Calculated properties

At the a calculation of effective masses (r2SCAN on HSE06's structure, without spin-orbit coupling) level, Cu2ZnSnSe3S (P1, #1) shows a ⟨mh*⟩ of 0.71 mₑ, an electron density-of-states effective mass of 0.07 mₑ, an electron effective mass in the lightest direction of 0.08 mₑ, an electron effective mass in the heaviest direction of 0.09 mₑ, a vertical energy gap from the conduction band edge to the next band up of 1.79 eV and a density of states effective mass of holes mdh of 0.94 mₑ.
At the r2SCAN, averaged at 300 K level, MgMoTe2Cl2 (P3m1, #156) shows a ⟨mh*⟩ of 1.12 mₑ.
According to r2SCAN+rVV10, averaged at 300 K, Ba2Cd2SbAs2 (C2/m, #12) has a ⟨mh*⟩ of 0.36 mₑ.
According to r2SCAN+D4, averaged at 300 K, silver copper iodide (AgCuI2) (P-4m2, #115) has a ⟨mh*⟩ of 0.91 mₑ.
At the r2SCAN, averaged at 300 K level, Li4Cu2SbAs (I-42d) shows a ⟨mh*⟩ of 0.26 mₑ.
According to a calculation of effective masses (r2SCAN on HSE06's structure, without spin-orbit coupling), Li8SiO6 (Cm, #8) has a ⟨mh*⟩ of 6.91 mₑ, an electron density-of-states effective mass of 0.64 mₑ, an electron effective mass in the lightest direction of 0.55 mₑ, an electron effective mass in the heaviest direction of 0.73 mₑ, a vertical energy gap from the conduction band edge to the next band up of 2.50 eV and a density of states effective mass of holes mdh of 12.96 mₑ.
At the r2SCAN+rVV10, averaged at 300 K level, cesium tin bromide (CsSnBr3) (R-3c, #167) shows a ⟨mh*⟩ of 0.08 mₑ.
According to r2SCAN, averaged at 300 K, As2Se3 (R-3m, #166) has a ⟨mh*⟩ of 0.26 mₑ.
According to r2SCAN+rVV10, averaged at 300 K, In3P2SBr (Pmn21, #31) has a ⟨mh*⟩ of 1.04 mₑ.
At the a calculation of effective masses (r2SCAN on HSE06's structure, without spin-orbit coupling) level, zinc arsenide (ZnAs2) (P21/c, #14) shows a ⟨mh*⟩ of 0.32 mₑ, an electron density-of-states effective mass of 0.17 mₑ, an electron effective mass in the lightest direction of 0.10 mₑ, an electron effective mass in the heaviest direction of 0.29 mₑ, a vertical energy gap from the conduction band edge to the next band up of 0.58 eV and a density of states effective mass of holes mdh of 0.80 mₑ. In the lab, it shows a hole mass of 2.45 m_e (monoclinic) and an electron mass of 0.35 m_e (monoclinic).
According to r2SCAN+rVV10, averaged at 300 K, sodium yttrium zinc selenide (NaYZnSe3) (Cmcm, #63) has a ⟨mh*⟩ of 0.99 mₑ.
According to r2SCAN+rVV10, averaged at 300 K, CsSb2Br7 (I4/mmm) has a ⟨mh*⟩ of 0.10 mₑ.
According to r2SCAN, averaged at 300 K, ThGeO4 (I41/a, #88) has a ⟨mh*⟩ of 3.19 mₑ.
According to r2SCAN+rVV10, averaged at 300 K, sodium bismuth sulfide (NaBiS2) (Cccm, #66) has a ⟨mh*⟩ of 0.25 mₑ.
At the a calculation of effective masses (r2SCAN on HSE06's structure, without spin-orbit coupling) level, CdZnO2 (I-42d) shows a ⟨mh*⟩ of 1.62 mₑ, an electron density-of-states effective mass of 0.10 mₑ, an electron effective mass in the lightest direction of 0.11 mₑ, an electron effective mass in the heaviest direction of 0.11 mₑ, a vertical energy gap from the conduction band edge to the next band up of 5.00 eV and a density of states effective mass of holes mdh of 2.43 mₑ.
According to r2SCAN+rVV10, averaged at 300 K, radium tin sulfide (Ra3SnS4) (R3m, #160) has a ⟨mh*⟩ of 0.65 mₑ.
At the r2SCAN, averaged at 300 K level, calcium manganese arsenide (Ca2MnAs2) (Cmc21, #36) shows a ⟨mh*⟩ of 1.66 mₑ.
At the r2SCAN+rVV10, averaged at 300 K level, intermetallic BaMg2Bi2 (P-3m1, #164) shows a ⟨mh*⟩ of 0.40 mₑ.
At the a calculation of effective masses (r2SCAN on HSE06's structure, without spin-orbit coupling) level, Al2O3 (Cmc21) shows a ⟨mh*⟩ of 4.77 mₑ, an electron density-of-states effective mass of 0.46 mₑ, an electron effective mass in the lightest direction of 0.43 mₑ, an electron effective mass in the heaviest direction of 0.50 mₑ, a vertical energy gap from the conduction band edge to the next band up of 4.52 eV and a density of states effective mass of holes mdh of 10.67 mₑ.
According to r2SCAN, averaged at 300 K, thallium calcium zirconium sulfide (Tl2CaZrS4) (C2/c, #15) has a ⟨mh*⟩ of 0.35 mₑ.
According to r2SCAN, averaged at 300 K, lead gallium chloride (PbGaCl3) (R3c, #161) has a ⟨mh*⟩ of 3.35 mₑ.
According to r2SCAN+D4, averaged at 300 K, Ag2TeI6 (P-31m, #162) has a ⟨mh*⟩ of 1.44 mₑ.
According to r2SCAN, averaged at 300 K, strontium lutetium scandium oxide (SrLuScO4) (Cmc21, #36) has a ⟨mh*⟩ of 2.73 mₑ.
At the r2SCAN+rVV10, averaged at 300 K level, KNaTe2 (P63/mmc) shows a ⟨mh*⟩ of 1.07 mₑ.